DFT results

formula & case & theory & remark & result \\
\hline
bare (100) face of TiN & reaction C5H7N2* + H2 → IMe + H* at a full inhibitor layer of 1,3-dimethylimidazol-2-ylidene (bound by IMe → C5H7N2* + ½ H2; 3.4 per nm²), 1.78 nm² cell, gas at 10 Pa & transition-state theory on r²SCAN+rVV10 & this method missed its lab check on layers' densities and losses; a higher saddle may lie on the way & lg(r$_{net}$ / s⁻¹) per site, competing pathways excluded, T = 150 °C -14.3; lg(r$_{net}$ / s⁻¹) per site, competing pathways excluded, T = 250 °C -9.8; lg(r$_{net}$ / s⁻¹) per site, competing pathways excluded, T = 350 °C -6.8; lg(r$_{net}$ / s⁻¹) per site, competing pathways excluded, T = 450 °C -4.7 \\
amorphous HfO$_{2}$ bearing 6.7 fluorine atoms per square nanometer & reaction Hf(NMe2)4 → Hf(NMe2)3* + NMe2* (Hf(NMe2)4 = tetrakis(dimethylamido)hafnium), 1.19 nm² cell & HSE06-D3(BJ)//r²SCAN+rVV10 & not checked against measurements; one patch of a glass that a learned potential made; the slab has a lower form & final-state energy with products adsorbed, relative to reactants at infinite separation -3.12 eV \\